Computed values

Calculations on a shorted MIM capacitor with a wurtzite ZnO(0001) dielectric and Pt(111) electrodes (ferroelectric: 8 cation layers, single domain, electrodes: FCC Pt strained to the ferroelectric, interfaces: abrupt) with RPBE on r²SCAN+rVV10 geometries (remark: the same calculation in HSE06 missed its lab check; carriers spilled into the film in r2SCAN+rVV10, so barriers and fields reflect a pinned band edge, not the interface) yield an electron SBH at the interface on the tail side of the polarization vector of -0.26 eV, an electron barrier height for polarization directed toward the interface of 0.34 eV, a hole SBH at the interface on the tail side of the polarization vector of 1.17 eV and a Schottky barrier for holes ΦBp (P toward the contact) of 0.57 eV. Calculations on an MFM capacitor at 0 V (ferroelectric: tetragonal P4mm BaTiO₃ (001), both electrodes: Au (001)) (16 cation planes thick, ending in TiO2 below and BaO above, fcc Au strained to fit the film, abrupt single-domain model, polarized toward the top interface) with PBEsol with a finer k-mesh on r²SCAN+rVV10 geometries (remark: the same calculation in HSE06 missed its lab check; sensitive to the k-mesh; a band edge is near the Fermi level in r2SCAN+rVV10, so carriers may spill into the film) yield an electron SBH at the interface on the tail side of the polarization vector of 0.24 eV, an electron barrier height for polarization directed toward the interface of 0.41 eV, a hole SBH at the interface on the tail side of the polarization vector of 1.58 eV and a Schottky barrier for holes ΦBp (P toward the contact) of 1.42 eV. Calculations on a short-circuited SrRuO₃/PbTiO₃/SrRuO₃ (001) capacitor with a tetragonal P4mm film and SrO-terminated electrodes (17-cation-layer film, TiO₂ termination, biaxial epitaxial strain of -1%, SrRuO₃ (cubic perovskite) strained to the film lattice, abrupt monodomain model) with spin-polarized r²SCAN+rVV10 on geometries relaxed without spin (remark: the same calculation in HSE06 missed its lab check; sensitive to spin; carriers spilled into the film in r2SCAN+rVV10, so barriers and fields reflect a pinned band edge, not the interface) yield an electron SBH at the interface on the tail side of the polarization vector of 1.30 eV, an electron barrier height for polarization directed toward the interface of -0.22 eV, a hole SBH at the interface on the tail side of the polarization vector of 0.62 eV and a Schottky barrier for holes ΦBp (P toward the contact) of 2.14 eV. With RPBE on r²SCAN+rVV10 geometries, we obtain for a shorted metal-insulator-metal capacitor with VN(110) electrodes and a wurtzite AlN(0001) dielectric (8 cation monolayers, single-domain state, abrupt contacts to rs-VN strained onto the film) (remark: the same calculation in HSE06 missed its lab check; the electrode is strained by up to 7.3%; an electrode reconstructed) an electron SBH at the interface on the tail side of the polarization vector of 2.63 eV, an electron barrier height for polarization directed toward the interface of 2.17 eV, a hole SBH at the interface on the tail side of the polarization vector of 1.69 eV and a Schottky barrier for holes ΦBp (P toward the contact) of 2.16 eV. With LDA on r²SCAN+rVV10 geometries, we obtain for a ferroelectric Pca2_1 ZrO₂(001) film sandwiched between Pt(111) electrodes under short-circuit conditions (film: 8 cation layers, single domain, electrodes: FCC Pt strained to film, interfaces: abrupt, polarization reference: cubic fluorite) (remark: the same calculation in HSE06 missed its lab check; the electrode is strained by up to 5.3%; an electrode reconstructed) an electron SBH at the interface on the tail side of the polarization vector of 2.26 eV, an electron barrier height for polarization directed toward the interface of 2.34 eV, a hole SBH at the interface on the tail side of the polarization vector of 1.52 eV and a Schottky barrier for holes ΦBp (P toward the contact) of 1.44 eV. Calculations on a ferroelectric Pca2_1 Hf₀.₅Zr₀.₅O₂(001) film sandwiched between W(110) electrodes under short-circuit conditions (single-domain ordered alloy film of 8 cation planes, atomically sharp contacts to bcc tungsten strained to match it, P with respect to cubic fluorite, 1/2 additional hydrogen per outermost cation at the upper contact, polarized toward that contact) with PBEsol on r²SCAN+rVV10 geometries (remark: the same calculation in HSE06 missed its lab check) yield an electron SBH at the interface on the tail side of the polarization vector of 1.37 eV, an electron barrier height for polarization directed toward the interface of 1.50 eV, a hole SBH at the interface on the tail side of the polarization vector of 2.68 eV and a Schottky barrier for holes ΦBp (P toward the contact) of 2.55 eV. Calculations on a shorted capacitor of wurtzite AlN (0001) between SrO-ended SrRuO3(001) electrodes (8 cation planes thick, cubic perovskite SrRuO3 strained to fit the film, abrupt single-domain model) with PBEsol with a finer k-mesh on r²SCAN+rVV10 geometries (remark: the same calculation in HSE06 missed its lab check; an electrode reconstructed; carriers spilled into the film in r2SCAN+rVV10, so barriers and fields reflect a pinned band edge, not the interface) yield an electron SBH at the interface on the tail side of the polarization vector of 4.38 eV, an electron barrier height for polarization directed toward the interface of -0.12 eV, a hole SBH at the interface on the tail side of the polarization vector of -0.36 eV and a Schottky barrier for holes ΦBp (P toward the contact) of 4.14 eV. Calculations on a shorted capacitor of tetragonal (P4mm) PbTiO3 (001) between Al(001) electrodes (17 cation planes thick, ending in TiO2, fcc Al strained to fit the film, abrupt single-domain model) with TASK on r²SCAN+rVV10 geometries (remark: the same calculation in HSE06 missed its lab check; sensitive to the k-mesh; carriers spilled into the film in r2SCAN+rVV10, so barriers and fields reflect a pinned band edge, not the interface) yield an electron SBH at the interface on the tail side of the polarization vector of -0.07 eV, an electron barrier height for polarization directed toward the interface of -0.21 eV, a hole SBH at the interface on the tail side of the polarization vector of 2.56 eV and a Schottky barrier for holes ΦBp (P toward the contact) of 2.70 eV.